With hybrid DFT (HSE06), we obtain for Nb2Ge3 (I4/mmm) a density of states within about 0.2 eV of the Fermi level of 0.381 states/eV per atom.

With DFT (r2SCAN), we obtain for GaAg3 (Pm-3m) a density of states within about 0.2 eV of the Fermi level of 0.300 states/eV per atom.

Calculations on TiVGe2Si2 (C2) with DFT-PBEsol yield a density of states within about 0.2 eV of the Fermi level of 0.364 states/eV per atom, a Drude plasma energy (mean over directions) of 3.699 eV and a resistivity times mean free path, ρλ (mean over directions) of 19.69 10⁻¹⁶ Ω m².

Calculations on Pt6AlGe (I-42m) with hybrid DFT (HSE06) yield a density of states within about 0.2 eV of the Fermi level of 0.400 states/eV per atom.

Calculations on Ga2Al3P3Sb2 (R3m) (on the lattice of Ga2Al3P3As2) with r2SCAN+SOC yield a density of states within about 0.2 eV of the Fermi level of 0.039 states/eV per atom.

Calculations on YZr2N3 (I4/mmm) (-0.5% (001) biaxial strain) with hybrid DFT (HSE06) yield a density of states within about 0.2 eV of the Fermi level of 0.195 states/eV per atom, an energy relative to the unstrained cell of 1.077 meV/atom and a mean in-plane stress, positive in tension of -2.835 GPa.

Calculations on W2IrRu (Cmmm) with hybrid DFT (HSE06) yield a density of states within about 0.2 eV of the Fermi level of 0.533 states/eV per atom and a mean Fermi velocity of 7.707 10⁵ m/s.

With LDA+SOC, we obtain for CuIr3 (Cmmm) (+2.4% uniaxial strain along [100], other dimensions held) a density of states within about 0.2 eV of the Fermi level of 1.415 states/eV per atom and a mean Fermi velocity of 2.811 10⁵ m/s.

Calculations on LaPdAu2 (R3m) with AM05 yield a density of states within about 0.2 eV of the Fermi level of 0.442 states/eV per atom and a mean Fermi velocity of 5.089 10⁵ m/s.

Calculations on WMoIrCo (Pmmm) with PBEsol+SOC yield a density of states within about 0.2 eV of the Fermi level of 0.581 states/eV per atom.

With HSE12, we obtain for Ta3ZrW2 (P4/mmm) (on the lattice of Ta3NbW2) a density of states within about 0.2 eV of the Fermi level of 0.701 states/eV per atom.

Calculations on V3B4 (Immm) (-2% uniaxial strain along [100]) with SOGGA11 yield a density of states within about 0.2 eV of the Fermi level of 0.470 states/eV per atom, an energy relative to the unstrained cell of 6.396 meV/atom and a uniaxial stress, positive in tension of -11.04 GPa.

Calculations on Cr2GaC (C2/m) with DFT (LDA) yield a density of states within about 0.2 eV of the Fermi level of 0.960 states/eV per atom, a mean Fermi velocity of 2.044 10⁵ m/s, a spin polarisation near the Fermi level of -4.12 % and a largest spin moment on one atom of 0.809 μB.

Calculations on Lu2Ir3Ga (R-3m) with r2SCAN+rVV10 yield a density of states within about 0.2 eV of the Fermi level of 0.536 states/eV per atom.

With optB86b-vdW, we obtain for ruthenium diboride (Pmmn) (+1% (010) biaxial strain) a density of states within about 0.2 eV of the Fermi level of 0.232 states/eV per atom, an energy relative to the unstrained cell of 3.232 meV/atom and a mean in-plane stress, positive in tension of 5.835 GPa.

With DFT (LDA), we obtain for D019 MoRh3 (P63/mmc) a density of states within about 0.2 eV of the Fermi level of 0.773 states/eV per atom.